DFT results

When tetragonal SnO2(100)/orthorhombic Si2N2O(110) is calculated with r2SCAN+rVV10, the work per unit area to separate the interface into two free surfaces is 2.02 J m⁻², the d_min (film–substrate) is 1.66 Å and the dipole-induced potential shift at the interface is 0.501 eV. We ran r2SCAN+rVV10 on hexagonal MoC(10-10)/cubic ZnGa2O4(110) and found that its d_min (film–substrate) is 1.41 Å and its dipole-induced potential shift at the interface is 0.323 eV.